## TiC (Fm-3m), substitutional Ca impurity at the Ti site (CaTi), rich limits set by the pure elements or spontaneous vacancies, ignoring other compounds
optB86b-vdW on r2SCAN geometries results
remark: not checked against measurements
solution energy (Ti-rich, Ca from bulk Ca): 4.29 eV
solution energy (C-rich, Ca from bulk Ca): 3.42 eV